Simulation summary

rev-vdW-DF2 gives the band of the bend of SiH bonded to three Si (8 modes per cell) at the reacting site after the step BCl3(g) → BCl2* + Cl* (at two bonded surface atoms (bare Si and bare Si)) on otherwise H-covered Si(110) (1.3 nm² cell) (remark: the product may have lower forms) a harmonic wavenumber (intensity-weighted mean) of 610 cm-1.
r2SCAN predicts that an O atom (neighbours Ga at 1.86 Å (which has 5 O), Ga at 1.87 Å (4 O), Zn at 1.94 Å (3 O); 2.48 Å from the defect) at an O vacancy with one H 2.8 Å away (charge -1; as H on metal; the missing O was bonded to 2 Ga and 1 Zn; the metals nearest to the vacant site are Ga at 1.5 Å, Ga at 1.5 Å, Zn at 2.6 Å, Ga at 3.5 Å and Zn at 3.5 Å) in Ga-Zn-O in the amorphous phase (Ga:Zn at. ratio 2:1) (remark: not checked against measurements; a learned potential made the glass; metals trap two of the electrons; without the cell's charged background, about 0.2 eV higher per unit of positive charge; with the core hole its sign may differ) has an initial-state O 1s binding-energy shift (relative to its element's mean in the defect-free film) of -0.77 eV and an initial-state O 1s binding-energy shift (relative to the same atom without the defect) of -0.86 eV.
r2SCAN on HSE06 geometries gives the F–F complex (F_{O}–F_{O}) in periclase (MgO) (charge +1, spin 1/2, about D2h symmetry, nucleus: O with 6 Mg at 2.09 to 2.14 Å, 2.09 Å from the atom with the most spin, mean of 4 alike) (remark: this charge is never the stable one; the sign means little, as η is near 1) a quadrupole coupling eQVzz/h of ¹⁷O of -0.32 MHz.
PBEsol on HSE06 geometries gives the Be–Zn complex (Be_{Al}–Zn_{Al}) in wurtzite AlN in P6₃mc (charge +1, spin 3/2, about Cs symmetry, nucleus: Be with 3 N at 1.69 to 1.77 Å, part of the defect, 2.56 Å from the atom with the most spin) (remark: a lower, rearranged state exists; a state with opposed spins is lower; the ground state is unsure; not a gapped ground state in this method) an isotropic ⁹Be hyperfine coupling a of 0.30 MHz, an axial ⁹Be hyperfine coupling b (A∥ = a + 2b) of 0.28 MHz, a quadrupole coupling eQVzz/h of ⁹Be of 1.88 MHz and a net spin on the atom (in its Voronoi cell) of 0.019 electrons.
rev-vdW-DF2 gives a substitutional niobium impurity on a host site 2.3 Å below the stepped (321) face of molybdenum (remark: this method missed its lab check on pure metals) a substitution energy (Nb taken from solid Nb, Mo returned to solid Mo) of -0.38 eV and a segregation energy (from the like site 4.0 Å deep, negative if this site is favored) of -0.01 eV.
rev-vdW-DF2 on r2SCAN+rVV10 geometries predicts that one H2 molecule on free-standing monolayer 1H-MoS2 with a vacancy of one Mo and all its six S neighbours (remark: r2SCAN+rVV10 missed its lab check on the few such cases measured; the molecule can also react with the sheet) has an adsorption energy (in its physisorption well, negative if bound) of -0.060 eV.
HSE06 predicts that substitutional Tc on the Ga site in beta-Ga₂O₃ in C2/m (charge +3, spin 1/2, on the Ga site with 4 O at a mean 1.84 Å, about Cs symmetry, nucleus: O with 1 Tc at 1.73 Å and 2 Ga at 2.19 to 2.20 Å, 1.73 Å from the atom with the most spin) has an isotropic ¹⁷O hyperfine coupling a of -7.62 MHz, an axial ¹⁷O hyperfine coupling b (A∥ = a + 2b) of -16.2 MHz, a quadrupole coupling eQVzz/h of ¹⁷O of 4.36 MHz, a field-gradient asymmetry η of 0.52, a net spin on the atom (in its Voronoi cell) of 0.074 electrons and a net s spin on the atom (in its PAW sphere) of 0.001 electrons.
PBEsol on HSE06 geometries predicts that the Al–Cu complex (Al_{Zn}–Cu_{Zn}) in B4 ZnO (q = +1, S = 1/2, approximate Cs symmetry) has a net spin on all the Al atoms of 0.00 electrons, a net spin on all the Cu atoms of 0.58 electrons, a net spin on all the O atoms of 0.37 electrons and a net spin on all the Zn atoms of 0.05 electrons.
rev-vdW-DF2//r2SCAN+rVV10 gives the removal of one surface atom as Ru(g) on clean Ru(101̄0) surface after uptake of 8.7 H atoms/nm² (0.92 nm² surface cell) (remark: not checked against measurements; an upper bound; its electronic state is in doubt; r2SCAN+rVV10's magnetism here may be an artefact) a removal energy (at the easiest site found, with any ligands taken from the surface) of 8.40 eV.
PBEsol ΔSCF on r2SCAN+rVV10 geometries gives a surface Ta atom (bonded to 10 Ta, and to O of the adsorbate; 0.1 Å above the adsorbate-free surface's top heavy atom; one of 2 alike) beside the adsorbed product of the step OMe* → H2C=O* + H* (earlier: OMe is adsorbed alone) on clean Ta(110) (at a coverage of 0.81/nm²) (remark: the product may have lower forms) a core-level Ta 4f7/2 binding energy (from the Fermi level, calibrated to one measured line) of 22.25 eV and a core-level Ta 4f7/2 binding-energy shift (relative to the substrate's own line) of 0.68 eV.
r2SCAN+rVV10 gives ZrO₂:Sn (Pca2₁, Sn on 6.25% of cation sites) (biaxially strained (+2%) (001) film, one Zr₃₀Sn₂O₆₄ special quasi-random supercell, monodomain state, direction 1 the long axis and direction 3 the polar axis, with P measured from fluorite) (remark: not checked against measurements) a piezoelectric constant e33 of -2.43 C/m², a piezoelectric constant e31 of -3.44 C/m², a piezoelectric constant e32 of -2.33 C/m², a piezoelectric constant e15 of -0.57 C/m² and a piezoelectric constant e24 of 0.53 C/m².
RPBE gives an isolated Zn adatom on TiN(111) with O adsorbed at full coverage on the would-be N sites of the next layer (remark: the same calculation in r2SCAN+rVV10 missed its lab check on barriers; the search for paths was incomplete; an idealized termination) a hopping diffusion barrier in the easiest direction of 0.001 eV.
DD-r2SCAN gives substitutional C on the O site in HfZrO₄ in Pc (O site, 2 Hf + 2 Zr neighbours at a mean 2.19 Å, net moment 0 μB at charge +2 and 1 μB at charge +1, metastable form at charge +1) (remark: it has rearranged away from the named sites; one charge is never the lowest (negative U); the host also self-traps holes; such values missed their lab check) a vertical emission energy if radiative (hole capture at charge +1) of 3.62 eV and a vertical photoionization energy (hole release from charge +2) of 5.81 eV.
HSE06-D3(BJ)//r2SCAN+rVV10 gives the etch step (*O)3Si(CH3) + HF(g) → (*O)2SiF(CH3) + *OH (HF breaking the Si-O back bond) on low-cristobalite SiO₂(101) with 4.9 Si–CH₃ per square nanometre (1.63 nm² surface cell) (remark: r2SCAN+rVV10 missed its lab check on barriers; a higher saddle may lie on the way; the saddle covers only a later part of the step; the saddle covers only part of the step) a reverse barrier of 0.35 eV.
LAK on r2SCAN geometries gives an O atom (bonded to 2 In and 2 Ga; to 2 In and 1 Ga without the defect; 2.59 Å from the defect) at interstitial H (charge -1; as H on metal; nearest metals Ga at 1.8 Å, In at 1.9 Å, Ga at 2.6 Å, In at 2.8 Å and Zn at 3.5 Å) in amorphous InGaZnO4 (cooled at 3 K/ps) (remark: such values missed their lab check; a learned potential made the glass; usually not the lowest form at this charge; includes a lasting rearrangement of the glass) a quadrupole coupling C_Q of ¹⁷O of -2.32 MHz.
DD-PBE0 on HSE06 geometries predicts that the N–O complex (N_{O}–O_{N}) in sinoite (Si₂N₂O) (charge +1, spin 1/2, about C1 symmetry, nucleus: Si with 3 N at 1.66 to 1.70 Å and 1 O at 1.78 Å, 1.66 Å from the atom with the most spin) (remark: the isotropic part lacks core polarization) has an isotropic ²⁹Si hyperfine coupling a of 40.8 MHz and an axial ²⁹Si hyperfine coupling b (A∥ = a + 2b) of -1.59 MHz.
HSE06 on r2SCAN+rVV10 geometries predicts that Sr/W co-substituted HfO₂ (monoclinic, P21/c) with cation fractions of 6.25% and 6.25%, respectively (0 GPa, Hf₂₈Sr₂W₂O₆₄ quasirandom supercell, single configuration) (remark: not checked against measurements) has an energy relative to the polar Pca21 phase of -47.5 meV per formula unit.
HSE06 predicts that Ga on Si's site next to S on C's site in 4H-SiC in P63mc (4H polytype, charge 0, spin 1/2, on the hexagonal site of C and the hexagonal site of Si, about C1 symmetry, nucleus: Ga with 3 C at 1.94 to 1.95 Å and 1 S at 2.28 Å, part of the defect, 3.63 Å from the atom with the most spin) (remark: may not be the lowest state of this charge; the cell is far too small for this state; sensitive to the k-mesh) has a quadrupole coupling eQVzz/h of ⁶⁹Ga of 69.9 MHz, a field-gradient asymmetry η of 0.05 and a net spin on the atom (in its Voronoi cell) of 0.000 electrons.
TASK on r2SCAN geometries predicts that BAs (F-43m) with 3.12% of the As atoms replaced by O (1.1×10²¹ cm⁻³) (periodic doping, neutral dopants in a C_2v configuration, cell held at the pristine r2SCAN size and shape, no spin-orbit interaction) (remark: not checked against measurements; another form is close in energy, and other methods may prefer it) has a calculated mean energy of the lowest majority-spin impurity band in the gap (above the valence band edge) of 0.28 eV, a calculated bottom of the lowest majority-spin impurity band in the gap (above the valence band edge) of 0.10 eV, a calculated top of the lowest majority-spin impurity band in the gap (above the valence band edge) of 0.43 eV, a filling of the lowest majority-spin impurity band in the gap of 100 %, a share on O of the lowest majority-spin impurity band in the gap of 5 % and a share on O's neighbors of the lowest majority-spin impurity band in the gap of 44 %.
ωB97M-V/SMD//B3LYP-D4 with 12 explicit outer waters and a learned potential's vibrations predicts that the aqueous conversion of [Bi(SO4)(OH)(H2O)6] (square antiprismatic, singlet, ligand bound by 1 sulfuryl O) to [Bi(SO4)(OH)(H2O)4] (pentagonal bipyramidal, singlet, ligand bound by 2 sulfuryl O) (balanced by liquid water; ligand, in any protonation state: sulfate) (remark: not checked against measurements; unsure by about 10 kJ/mol) has a standard Gibbs energy change at 25 °C of 5.0 kJ/mol.
HSE06 on r2SCAN geometries gives a Ga atom (neighbours O at 1.85, 1.87 and 1.88 Å; H at 1.64 Å; nearest metal Zn at 2.96 Å; 1.64 Å from the defect) at an O vacancy holding one H (charge +1; as H on metal; the missing O was bonded to 1 Ga and 3 Zn; nearest metals Ga at 1.8 Å, Zn at 2.0 Å, Zn at 2.3 Å, Zn at 3.1 Å and Ga at 3.4 Å) in Ga-Zn-O in the amorphous phase (Ga:Zn at. ratio 1:2) (remark: such values missed their lab check; a learned potential made the glass; includes a lasting rearrangement of the glass; the sign means little, as η is near 1) a quadrupole coupling C_Q of ⁷¹Ga of -10.2 MHz and a field-gradient asymmetry η of 0.90.
r2SCAN+rVV10 on rescaled r2SCAN geometries predicts that N in an interstitial position in TiSi₂ in Cmcm (N₂ partial pressure of 1 bar, provided no compound precipitates) (remark: not checked against measurements) has a log10 of the solubility in N atoms per host atom (100 °C) of -19.0, a log10 of the solubility in N atoms per host atom (400 °C) of -12.8 and a log10 of the solubility in N atoms per host atom (800 °C) of -9.9.
rev-vdW-DF2//r2SCAN+rVV10 predicts that the etch step (*Ge)2(*GeCl)GeCl + H2O(g) → (*Ge)2GeCl(OH) + *GeHCl (H2O breaking the Ge-Ge dimer bond) on Ge(100)-(2×1):Cl with one Cl per dimer atom (1.28 nm² surface cell) (remark: not checked against measurements) has an adsorption energy before reaction (negative if bound) of -0.53 eV.
r2SCAN+rVV10 gives BN in P63/mmc (layered hexagonal structure, in tension along [2-1-10], other stresses relaxed) a gap between the layers (at 0% tensile strain) of 3.263 Å, a gap between the layers (at 1% tensile strain) of 3.262 Å, a gap between the layers (at 2.5% tensile strain) of 3.261 Å, a gap between the layers (at 5% tensile strain) of 3.250 Å, a gap between the layers (at 7.5% tensile strain) of 3.265 Å and a gap between the layers (at 10% tensile strain) of 3.260 Å.
r2SCAN+rVV10 gives the band of the Hf-O stretch of O bonded to C and Hf (mixed with the motion of the slab's own bonds; skeletal bend at Al bonded to six O; 2 modes per cell) at the reacting site after the step O-H* + Hf(OMe)4 → O-Hf(OMe)3* + MeOH on hydroxylated (0001) surface of α-Al₂O₃ at a bridging OH coverage of 15.3 nm⁻² (cell area 1.4 nm²) (remark: not checked against measurements; the product may have lower forms; less sure, as it couples to atoms that were held) an infrared intensity (per cell, field normal to the surface) of 18 km/mol.
PBEsol ΔSCF on HSE06 geometries gives an In atom (bonded to 6 O at 2.06 to 2.43 Å; 2.4 Å from the defect's centre; 5.3 Å into the amorphous InGa3Zn2O8 from the other interface) at an O vacancy (charge +2; 6.5 Å into the amorphous InGa3Zn2O8 from the interface) in a stack of Al₂O₃ on InGa₃Zn₂O₈ (both amorphous) (remark: atoms' shifts narrowly missed their lab check; one small model of the interface; includes a wider rearrangement of the stack; atoms move off their sites) a core-level In 3d binding-energy shift (relative to the mean line inside the amorphous InGa3Zn2O8 without the defect) of 0.51 eV, an initial-state part of the In 3d shift (relative to the mean line inside the amorphous InGa3Zn2O8 without the defect) of 0.48 eV and a final-state (screening) part of the In 3d shift (relative to the mean line inside the amorphous InGa3Zn2O8 without the defect) of 0.03 eV.
HSE06 predicts that Ga vacancy near the interface of coherently strained In₀.₅Ga₀.₅As on InP(001) (2.3 Å deep in In₀.₅Ga₀.₅As, measured from interface 1, 4-fold coordinated by As) (remark: one site in one model; the defect moves or rebonds away from this site) has a net spin moment (charge state -1) of 0.00 μB and a shortest distance across the vacancy, As-As (charge state -1) of 2.51 Å.
HSE06 predicts that H in an interstitial position in zircon (ZrSiO₄) (at the global minimum of its migration energy profile) (remark: not checked against measurements) has a lowest principal value of the elastic dipole (positive if it expands the crystal) (charge -1, Fermi level at the valence band top) of -2.6 eV, a middle principal value of the elastic dipole (positive if it expands the crystal) (charge -1, Fermi level at the valence band top) of 4.4 eV and a highest principal value of the elastic dipole (positive if it expands the crystal) (charge -1, Fermi level at the valence band top) of 13.4 eV.
r2SCAN gives an In atom (bonded to 5 O; to 6 O without the defect; 2.21 Å from the defect) at an O vacancy (charge 0; the missing O was bonded to 2 In and 2 Zn; nearest metals In at 1.6 Å, Zn at 1.9 Å, In at 2.2 Å, Zn at 2.7 Å and In at 3.8 Å) in In-Zn-O in the amorphous phase (In:Zn at. ratio 5:1) (remark: not checked against measurements; a learned potential made the glass; it may ionize in a larger cell; with the core hole its sign may differ) an initial-state In 1s binding-energy shift (relative to its element's mean in the defect-free film) of 0.16 eV and an initial-state In 1s binding-energy shift (relative to the same atom without the defect) of 0.44 eV.
HSE06 on r2SCAN geometries predicts that a Ga atom (neighbours O at 1.87, 1.88 and 1.90 Å; nearest metal Ga at 2.86 Å; 1.7 Å from the defect) with the most spin in its sphere at an O vacancy with one H 2.9 Å away (charge 0; as H on metal; the missing O was bonded to 3 Ga; the metals nearest to the vacant site are Ga at 1.7 Å, Ga at 1.8 Å, Ga at 2.2 Å, Ga at 3.4 Å and Ga at 3.4 Å) in Ga-Zn-O in the amorphous phase (Ga:Zn at. ratio 5:1) (remark: not checked against measurements; a learned potential made the glass; this method's Ga and In couplings were 30 to 70% too small in two measured radicals; the isotropic part lacks core polarization; this form is never the stable one in HSE06) has an isotropic ⁶⁹Ga hyperfine coupling of 2379 MHz, a principal ⁶⁹Ga hyperfine value (smallest in size) of 2306 MHz, a principal ⁶⁹Ga hyperfine value (middle in size) of 2308 MHz and a principal ⁶⁹Ga hyperfine value (largest in size) of 2522 MHz.
HSE06 gives Ga vacancy near the interface of coherently strained Al₀.₂₅Ga₀.₇₅N on GaN(0001) (interface 2: N-polar GaN(0001̄) in contact with Al₀.₂₅Ga₀.₇₅N, site 6.1 Å into Al₀.₂₅Ga₀.₇₅N with 4 N neighbours) (remark: one site in one model; the defect moves or rebonds away from this site) a net spin moment (charge state +3) of 0.00 μB and a shortest distance across the vacancy, N-N (charge state +3) of 1.26 Å.
r2SCAN predicts that an extra S atom in amorphous TaN (in one cell, at the highest saddle of the easiest endless path, with nearby atoms N 1.65, Ta 2.42, Ta 2.59, Ta 2.60, Ta 2.67, Ta 2.86, Ta 3.05, Ta 3.07 Å away, without zero-point energy) (remark: not checked against measurements; the glass itself settled at a saddle, which makes this unsure; for H in metallic glasses such barriers are mostly above the measured ones; a learned potential made the glass) has an activation energy of permeation (per atom, from triplet S2 gas) of 2.61 eV.